DFT results

Pt4S3O [I-42m] was studied in PET-OMAD-S (machine-learned potential), where its shear modulus (VRH average) equals 33.23 GPa, its E_Hill equals 92.41 GPa, its maximum zone-centre phonon frequency ω_max of the modelled cell equals 504.6 cm^-1, its E_mix (ref. PtS and PtO, both P42/mmc) equals 18.96 meV per atom and its Poisson's ratio (Hill) equals 0.391.
Y2CuAl [P4/mmm] was studied in PET-OMAD-S (machine-learned potential), where its shear modulus (VRH average) equals 34.10 GPa, its E_Hill equals 86.98 GPa, its c11 equals 94.98 GPa, its c12 equals 45.26 GPa, its c13 equals 52.39 GPa and its c33 equals 91.11 GPa.
Within PET-OMat-S (machine-learned potential), ordered ZnS0.25Se0.5Te0.25 [P-4m2] is found to have a shear modulus (VRH average) of 26.66 GPa, an E_Hill of 68.74 GPa, a c11 of 98.56 GPa, a c12 of 23.46 GPa, a c13 of 42.58 GPa and a c33 of 74.88 GPa.
Within PET-OMAD-S+D3(BJ) (machine-learned potential), Ba6SSe3Te2 [C2/m] is found to have a shear modulus (VRH average) of 21.45 GPa, an E_Hill of 54.62 GPa, a Poisson's ratio (Hill) of 0.273, a longitudinal wave speed c_L in a polycrystal of 3.610 km s⁻¹, a transverse sound velocity v_t of the polycrystalline aggregate of 2.017 km s⁻¹ and a Debye temperature from elastic wave velocities of 203.6 K.
the rubidium gold telluride RbAu3Te2 [P-3m1] was studied in PET-MAD-S 1.6+D3(BJ) (machine-learned potential), where its shear modulus (VRH average) equals 6.26 GPa, its E_Hill equals 16.72 GPa, its c11 equals 28.47 GPa, its c12 equals 13.93 GPa, its c13 equals 17.36 GPa and its c33 equals 15.82 GPa.
the lanthanum yttrium selenide LaYSe4 [C2/m] was studied in DFT-r2SCAN, where its shear modulus (VRH average) equals 20.41 GPa, its E_Hill equals 54.88 GPa, its maximum zone-centre phonon frequency ω_max of the modelled cell equals 283.1 cm^-1, its Poisson's ratio (Hill) equals 0.344, its longitudinal wave speed c_L in a polycrystal equals 4.040 km s⁻¹ and its transverse sound velocity v_t of the polycrystalline aggregate equals 1.969 km s⁻¹.
the sodium silver indium chloride NaAg2InCl6 [R3] was studied in DFT-PBEsol, where its shear modulus (VRH average) equals 7.81 GPa, its E_Hill equals 21.76 GPa, its c11 equals 49.20 GPa, its c12 equals 33.67 GPa and its c13 equals 26.56 GPa.
Ir2Cu3Al3 intermetallic [P-62m] was studied in SevenNet-l3i5 (machine-learned potential), where its shear modulus (VRH average) equals 37.05 GPa, its E_Hill equals 101.4 GPa, its c11 equals 163.7 GPa, its c12 equals 113.6 GPa, its c13 equals 96.02 GPa and its c33 equals 221.8 GPa.
In6AlAs7 [R3m] was studied in PET-OMat-S (machine-learned potential), where its shear modulus (VRH average) equals 26.94 GPa, its E_Hill equals 68.50 GPa, its c11 equals 90.40 GPa, its c12 equals 31.15 GPa, its c13 equals 26.69 GPa and its c33 equals 99.41 GPa.
Within PET-OMat-S+D3(BJ) (machine-learned potential), the rubidium silver antimonide Rb3Ag3Sb2 [R-3m] is found to have a shear modulus (VRH average) of 7.86 GPa, an E_Hill of 20.80 GPa, a c11 of 30.44 GPa, a c12 of 11.43 GPa, a c13 of 14.26 GPa and a c33 of 37.90 GPa.
Within PET-OMat-S+D3(BJ) (machine-learned potential), OsHBr6 [C2/m] is found to have a shear modulus (VRH average) of 8.23 GPa, an E_Hill of 20.07 GPa and a Poisson's ratio (Hill) of 0.219.
Within MACE-MPA-0 (machine-learned potential), Y3PtZn2 intermetallic [P4/mmm] is found to have a shear modulus (VRH average) of 32.44 GPa, an E_Hill of 83.88 GPa, a c11 of 108.9 GPa, a c12 of 54.13 GPa, a c13 of 49.94 GPa and a c33 of 87.11 GPa.
Mg3YZn4 intermetallic [P4/mmm] was studied in PET-OMAD-S (machine-learned potential), where its shear modulus (VRH average) equals 32.51 GPa, its E_Hill equals 81.83 GPa, its c11 equals 110.4 GPa, its c12 equals 13.18 GPa, its c13 equals 45.22 GPa and its c33 equals 79.81 GPa.
Within MACE-MPA-0 (machine-learned potential), MoW2Mn6Pt3 intermetallic [C2/m] is found to have a shear modulus (VRH average) of 91.80 GPa, an E_Hill of 235.2 GPa, a maximum zone-centre phonon frequency ω_max of the modelled cell of 248.1 cm^-1, an E_mix (ref. MoMn2Pt and WMn2Pt, both P4/mmm) of 3.310 meV per atom, a Poisson's ratio (Hill) of 0.281 and a longitudinal wave speed c_L in a polycrystal of 4.694 km s⁻¹.
the tantalum niobium nitride TaNb5N6 [P-6] was studied in PET-OMat-S (machine-learned potential), where its shear modulus (VRH average) equals 160.7 GPa, its E_Hill equals 407.9 GPa, its maximum zone-centre phonon frequency ω_max of the modelled cell equals 658.9 cm^-1, its E_mix (ref. TaN and NbN, both P-62m) equals -5.076 meV per atom, its Poisson's ratio (Hill) equals 0.270 and its longitudinal wave speed c_L in a polycrystal equals 7.684 km s⁻¹.
MgAl2GeN4 [I-42m] was studied in PET-OMat-S (machine-learned potential), where its shear modulus (VRH average) equals 101.2 GPa, its E_Hill equals 253.2 GPa, its c11 equals 259.2 GPa, its c12 equals 115.2 GPa, its c13 equals 136.5 GPa and its c33 equals 231.5 GPa.
Zr2MgIn intermetallic [Cmmm] was studied in PET-OMAD-S (machine-learned potential), where its shear modulus (VRH average) equals 35.23 GPa, its E_Hill equals 92.69 GPa, its Poisson's ratio (Hill) equals 0.316, its longitudinal wave speed c_L in a polycrystal equals 4.545 km s⁻¹, its transverse sound velocity v_t of the polycrystalline aggregate equals 2.360 km s⁻¹ and its Debye temperature from elastic wave velocities equals 284.5 K.
Within DFT-PBEsol, Ca4ZnO5 [I4] is found to have a shear modulus (VRH average) of 66.73 GPa, an E_Hill of 167.7 GPa, a c11 of 211.9 GPa, a c12 of 92.14 GPa and a c13 of 62.58 GPa.
Cd2La2CuAgP4 [Cm] was studied in MACE-MPA-0 (machine-learned potential), where its shear modulus (VRH average) equals 35.60 GPa, its E_Hill equals 92.36 GPa, its Poisson's ratio (Hill) equals 0.297, its longitudinal wave speed c_L in a polycrystal equals 4.547 km s⁻¹, its transverse sound velocity v_t of the polycrystalline aggregate equals 2.443 km s⁻¹ and its Debye temperature from elastic wave velocities equals 288.9 K.
Within MACE-MPA-0 (machine-learned potential), YTiAl4 [F-43m] is found to have a shear modulus (VRH average) of 69.67 GPa, an E_Hill of 170.8 GPa, a c11 of 199.4 GPa, a c12 of 55.94 GPa, a c44 of 68.33 GPa and a Poisson's ratio (Hill) of 0.226.
Within MACE-MPA-0+D3(BJ) (machine-learned potential), magnesium gallium oxide [Cmcm] is found to have a shear modulus (VRH average) of 88.29 GPa, an E_Hill of 228.9 GPa, a maximum zone-centre phonon frequency ω_max of the modelled cell of 684.1 cm^-1, a Poisson's ratio (Hill) of 0.296, a longitudinal wave speed c_L in a polycrystal of 7.324 km s⁻¹ and a transverse sound velocity v_t of the polycrystalline aggregate of 3.939 km s⁻¹.
Cs6OS2 [P-3m1] was studied in optPBE-vdW, where its shear modulus (VRH average) equals 6.95 GPa, its E_Hill equals 18.49 GPa, its c11 equals 30.16 GPa, its c12 equals 9.93 GPa, its c13 equals 13.62 GPa and its c33 equals 27.72 GPa.
In3PAsSb [Imm2] was studied in PET-MAD-S 1.6 (machine-learned potential), where its shear modulus (VRH average) equals 25.24 GPa, its E_Hill equals 65.51 GPa, its Poisson's ratio (Hill) equals 0.298, its empirical Vickers hardness estimate equals 3.812 GPa, its longitudinal wave speed c_L in a polycrystal equals 4.040 km s⁻¹ and its transverse sound velocity v_t of the polycrystalline aggregate equals 2.169 km s⁻¹.
Within MACE-MPA-0 (machine-learned potential), Ag5Sn [R32] is found to have a shear modulus (VRH average) of 19.02 GPa, an E_Hill of 51.94 GPa, a c11 of 91.36 GPa, a c12 of 59.21 GPa, a c13 of 45.00 GPa and a c33 of 98.71 GPa.